| Compound | Symmetry | Case | Theory | Remark | A_iso(²⁹Si) [MHz] | ²⁹Si anisotropic hyperfine parameter b (with A∥ = a + 2b) [MHz] |
|---|---|---|---|---|---|---|
| diamond cubic Si | Fd-3m, no. 227 | point defect Fe_Si, charge 0, spin 2, about Cs symmetry, nucleus: Si with 3 Si at 2.33 to 2.37 Å and 1 Fe at 2.39 Å, 2.39 Å from the atom with the most spin, mean of 2 alike | PBEsol on HSE06 geometries | not a gapped ground state in this method; the isotropic part lacks core polarization | -1.32 | -2.72 |